Computed values

Within DFT-PBEsol, a (0001)-oriented surface of 9R lithium (space group R-3m, rhombohedral) (5.0 Å thick film) is found to have a surface energy σ of 0.53 J/m^2.